## rhombohedral BaNi$_{2}$Cd [R$\bar{3}$m]
DFT-r2SCAN results
D(E) averaged from about 0.2 eV below to about 0.2 eV above E$_{F}$: 0.648 states/eV per atom
⟨v$_{F}$⟩: 4.710 10⁵ m/s

## BaFe2PAs [I4mm], +1.5% uniaxial strain along [100]
DFT-PBEsol results
D(E) averaged from about 0.2 eV below to about 0.2 eV above E$_{F}$: 0.556 states/eV per atom
total energy per atom referenced to zero strain: 1.746 meV/atom
σ (uniaxial, tension positive): 2.151 GPa